Calculated properties

Task: estimate the r2SCAN meta-GGA result for the 11 O atoms (those within 4 Å of the defect) at an O vacancy (charge 0; the missing O was bonded to 2 Ga and 2 Zn; nearest metals Ga at 1.2 Å, Zn at 1.8 Å, Zn at 1.9 Å, Ga at 2.6 Å and Ga at 2.9 Å) in low-density non-crystalline InGaZnO4 (mass density 5.53 g/cm³) (remark: not checked against measurements; a learned potential made the glass).
Answer: site-averaged initial-state O 1s CLBE shift relative to the same sites without the defect 0.16 eV

Task: estimate the PBEsol ΔSCF on r²SCAN+rVV10 geometries result for a surface O atom (bonded to H and Si, and to Hf of the adsorbate; level with the adsorbate-free surface's top heavy atom) beside the adsorbed product of the step O-Hf(NEtMe)3* → O-Hf(NEtMe)(NMeCHMe)* + HNEtMe (earlier: Hf(NEtMe)4 binds at O-H and loses NEtMe as HNEtMe) on SiO2(101) (α-cristobalite, single SiOH: 4.9 nm⁻²) (coverage 0.61 per nm²) (remark: its lab check passed, but had no case like this; the product may have lower forms).
Answer: O 1s XPS peak position on a binding-energy scale zeroed at the adsorbate-free surface's vacuum level and calibrated with one measured line 539.57 eV and O 1s relative binding energy (substrate line set to zero) 1.63 eV